Task: estimate the r2SCAN result for Nb2TaMo3 [P2/m].
Answer: V/N 16.7 Å³/atom

Task: estimate the HSE06 result for V5Ge [Cmmm].
Answer: calculated E_gap 0.00 eV